DFT results

When a single Ag adatom on 1.5% biaxially tensile-strained Cu(100) is calculated with RPBE (remark: the same calculation in r2SCAN+rVV10 missed its lab check on metal adatoms), the adsorption energy relative to the free atom (negative = bound) is -1.919 eV.
When a single Ir adatom on 3% biaxially tensile-strained Ti(0001) is calculated with RPBE (remark: the same calculation in r2SCAN+rVV10 missed its lab check on metal adatoms), the adsorption energy relative to the free atom (negative = bound) is -7.643 eV.
We ran r2SCAN+rVV10 on a W adatom on Ag(111) (remark: this method missed its lab check on metal adatoms) and found that its adsorption energy relative to the free atom (negative = bound) is -2.347 eV.
We ran r2SCAN+rVV10 on a single Mn adatom on Al(111) (remark: this method missed its lab check on metal adatoms) and found that its adsorption energy relative to the free atom (negative = bound) is -2.138 eV.
We ran rev-vdW-DF2 on a single nitrogen adatom on the clean tantalum-terminated (0001) surface of θ-TaN (remark: not checked against measurements) and found that its adsorption energy relative to the free atom (negative = bound) is -7.919 eV.
When an isolated Ru adatom on Ta(110) under 3% biaxial compressive strain is calculated with RPBE (remark: the same calculation in r2SCAN+rVV10 missed its lab check on metal adatoms), the adsorption energy relative to the free atom (negative = bound) is -6.383 eV.
When a Ta adatom on Mo(110) is calculated with RPBE (remark: the same calculation in r2SCAN+rVV10 missed its lab check on metal adatoms), the adsorption energy relative to the free atom (negative = bound) is -6.384 eV.
We ran RPBE on one Si atom adsorbed on the (111) face of TiN terminated by NH in place of every atom of the next N plane (remark: not checked against measurements; an idealized termination) and found that its adsorption energy relative to the free atom (negative = bound) is -3.909 eV.
When a S adatom on Pt(111) is calculated with r2SCAN+rVV10 (remark: not checked against measurements; the program warned about an electronic state), the adsorption energy relative to the free atom (negative = bound) is -5.405 eV.
When a Zr adatom on Ni(111) is calculated with RPBE (remark: the same calculation in r2SCAN+rVV10 missed its lab check on metal adatoms), the adsorption energy relative to the free atom (negative = bound) is -5.910 eV.
When a single Rh adatom on Rh(111) under 3% biaxial tensile strain is calculated with RPBE (remark: the same calculation in r2SCAN+rVV10 missed its lab check on metal adatoms; the program warned about an electronic state; functionals disagree on its spin), the adsorption energy relative to the free atom (negative = bound) is -3.840 eV.
When a single Ru adatom on Ir(111) with a quarter monolayer of S is calculated with PBEsol (remark: the same calculation in r2SCAN+rVV10 missed its lab check on metal adatoms; functionals disagree on its spin; the added element's arrangement is assumed), the adsorption energy relative to the free atom (negative = bound) is -5.612 eV.
When a single Ru adatom on a pseudomorphic Pd monolayer on Ru(0001) is calculated with r2SCAN+rVV10 (remark: this method missed its lab check on metal adatoms; the added element's arrangement is assumed), the adsorption energy relative to the free atom (negative = bound) is -3.563 eV.
We ran r2SCAN+rVV10 on a single Ag adatom on one layer of pseudomorphic Ag on W(110) (remark: this method missed its lab check on metal adatoms; the clean slab's structure differs between functionals; the added element's arrangement is assumed) and found that its adsorption energy relative to the free atom (negative = bound) is -2.722 eV.
When a Ru adatom on bare ZrN(100) is calculated with RPBE (remark: the same calculation in r2SCAN+rVV10 missed its lab check on metal adatoms; the program warned about an electronic state), the adsorption energy relative to the free atom (negative = bound) is -3.973 eV.
We ran r2SCAN+rVV10 on a single Al adatom on clean Si(100)-p(2×2) with buckled dimers (remark: this method missed its lab check on metal adatoms; may depend on the cell and k-mesh) and found that its adsorption energy relative to the free atom (negative = bound) is -3.210 eV.
We ran r2SCAN+rVV10 on one C atom adsorbed on bare β-Mo2N-type tetragonal W2N(001) (remark: not checked against measurements; the adatom is metastable, as it's lower once it enters or rearranges the surface; the slab's magnetism may be an artefact; the surface is metastable, as it has a lower form) and found that its adsorption energy relative to the free atom (negative = bound) is -7.879 eV.
When a Mo adatom on bare GaN(10-10) is calculated with rev-vdW-DF2 (remark: the same calculation in r2SCAN+rVV10 missed its lab check on metal adatoms; the adatom is metastable, as it's lower once it enters or rearranges the surface), the adsorption energy relative to the free atom (negative = bound) is -3.339 eV.
We ran RPBE on the Cu monomer on Co(0001) with a quarter of the first-layer atoms replaced by Ta (remark: the same calculation in r2SCAN+rVV10 missed its lab check on metal adatoms; the added element's arrangement is assumed) and found that its adsorption energy relative to the free atom (negative = bound) is -2.971 eV.
We ran HSE06+D3(BJ)//r2SCAN+rVV10 on a lone oxygen adatom on otherwise adsorbate-free β-Si3N4(0001) (remark: not checked against measurements; the surface is metastable, as it has a lower form) and found that its adsorption energy relative to the free atom (negative = bound) is -3.680 eV.
When a single F adatom on monolayer WSe2 is calculated with PBEsol (remark: not checked against measurements), the adsorption energy relative to the free atom (negative = bound) is -2.031 eV.